DFT results

r²SCAN gives Gd2HfO5 (Cmcm) a shear modulus of 45 GPa and an elastic modulus of 122 GPa. r²SCAN+rVV10 predicts that RbSc8Cl8 (rubidium scandium chloride) (R-3m) (remark: the magnetic order is undecided) has a maximum atomic magnetic moment μ_max of 0.30 μ_B, a μ0M of 0.13 T, a magnitude of the spin polarization at the Fermi level of 30 % and a FM stabilisation energy against the most favourable competing order of 0.0 meV per magnetic atom. HSE predicts that YTa3N6 (yttrium tantalum nitride) (P21/m) has a calculated smallest valence-to-conduction band separation at the same k-point of 1.30 eV and a calculated band gap with SOC of 1.29 eV. r²SCAN predicts that Co10Te3 (P63/mmc) has a shear modulus of 24 GPa and an elastic modulus of 65 GPa.